{"formula": "Tc2AlSi", "sg": "Fm-3m", "xc": "r²SCAN", "shear modulus [GPa]": 108, "elastic modulus [GPa]": 282}
{"formula": "orthorhombic Sc30MnGdTe16S32", "sg": "Pmm2", "xc": "r2SCAN+rVV10", "shear modulus [GPa]": 31, "elastic modulus [GPa]": 79}
{"formula": "Sr11EuBi12Cu12S36", "sg": "Pm", "xc": "r²SCAN", "shear modulus [GPa]": 27, "elastic modulus [GPa]": 68}
{"formula": "L12 Pt3Mn", "sg": "Pm-3m", "xc": "r²SCAN", "shear modulus [GPa]": 94, "elastic modulus [GPa]": 247}